First-principles data

Crystal	Theory	Magnetization M [μB/atom]
orthorhombic perovskite gadolinium orthogallate	r²SCAN	0.00